First-principles data

Experiment gives bulk ZnSe0.5Te0.5 (alloy, F-43m) a band gap of 2.3 eV.
Task: estimate the HSEsol result for trigonal ordered ZnSe$_{0.5}$Te$_{0.5}$(11$\bar{2}$0) (P3m1, trigonal) (film thickness 10.3 Å).
Answer: calculated direct band gap 2.546 eV